crystal  case  functional  remark  binding energy (positive if bound) relative to 2 separate atoms of interstitial F 8.6 Å into the In0.5Ga0.5As (Fermi level at the VBM of In0.5Ga0.5As) [eV]  binding energy (positive if bound) relative to 2 separate atoms of interstitial F 8.6 Å into the In0.5Ga0.5As (Fermi level at mid-gap of In0.5Ga0.5As) [eV]  binding energy (positive if bound) relative to 2 separate atoms of interstitial F 8.6 Å into the In0.5Ga0.5As (Fermi level at the CBM of In0.5Ga0.5As) [eV]
a regular As-As bond with added 2 F near the interface of Al2O3 on As-terminated In0.5Ga0.5As(001)  1.2 Å into the In0.5Ga0.5As from interface 1, the upper As-terminated (001) face of In0.5Ga0.5As against Al2O3  HSE  one site in one model; the passivant doesn't stay bonded at the defect; the defect moves or rebonds away from this site; includes a wider rearrangement of the stack; not checked against measurements  4.07  3.81  3.30